Calculated properties

compound	symmetry	system	method	remark	result
HfRhNiSn	F-43m	neutral Ni-on-Sn antisite, 32-atom cell	DFT (PBEsol)	-	near-Fermi-level density of states (DOS, window half-width ≈ 0.4 eV) 0.724 states/eV per atom
B1 C2 Ca3 La6 Sn3	C2/m, #12	-	MS-B86bl	-	near-Fermi-level density of states (DOS, window half-width ≈ 0.4 eV) 0.449 states/eV per atom
FeAl3Si2 (iron aluminum silicide)	Pbcn, #60	point defect Zn(Fe), 1 of 4 replaced	hybrid DFT (HSE06)	-	near-Fermi-level density of states (DOS, window half-width ≈ 0.4 eV) 0.220 states/eV per atom
LaMnGe	P4/nmm	In substituting for Ge, 1 in 8	r2SCAN+rVV10	-	near-Fermi-level density of states (DOS, window half-width ≈ 0.4 eV) 0.600 states/eV per atom; spin polarization near the Fermi level -34.66 %; total magnetization of the cell 30.81 μ_B; maximum atom-resolved spin moment 4.059 μ_B
B4 Ga1 P5	R3m, #160	neutral point defect Ga(i), supercell size: 40 atoms	DFT (r2SCAN)	doubtful: the average over energy may be far from the value at the Fermi level itself, and can even change the other way	near-Fermi-level density of states (DOS, window half-width ≈ 0.4 eV) 0.070 states/eV per atom
CaNiIn4 intermetallic	Cmcm, #63	-	DFT (PBEsol)	-	near-Fermi-level density of states (DOS, window half-width ≈ 0.4 eV) 0.391 states/eV per atom
YCuAl2 intermetallic	C2/m, #12	point defect Ta(Y) (20-fold site), 1 of 9 replaced	HSEsol	-	near-Fermi-level density of states (DOS, window half-width ≈ 0.4 eV) 0.390 states/eV per atom
PuH3	P63/mmc	Hf substituting for Pu, 1 in 6	MS1	not the ground state	near-Fermi-level density of states (DOS, window half-width ≈ 0.4 eV) 1.015 states/eV per atom; spin polarization near the Fermi level 95.34 %; total magnetization of the cell 25.57 μ_B; maximum atom-resolved spin moment 5.061 μ_B